First-principles data

* MnRb2Te2 [Ibam]: r²SCAN+rVV10 rms displacement along one axis at 0 K (Rb) 0.057 Å, rms displacement along one axis at 0 K (Mn) 0.052 Å, rms displacement along one axis at 0 K (Te) 0.047 Å
* Pd25Ge9 [P-3]: r²SCAN rms displacement along one axis at 0 K (Pd) 0.040 Å, rms displacement along one axis at 0 K (Ge) 0.042 Å